DFT results

| Formula | Space group | Theory | Bulk over shear modulus | Longitudinal sound speed [km/s] | Transverse sound speed [km/s] | Mean sound speed [km/s] | Debye temperature [K] | Minimum lattice thermal conductivity [W/(m K)] |
|---|---|---|---|---|---|---|---|---|
| tetragonal BaMnCm₂S₅ | I4/mcm | r2SCAN | 1.90 | 4.03 | 2.24 | 2.50 | 261 | 0.58 |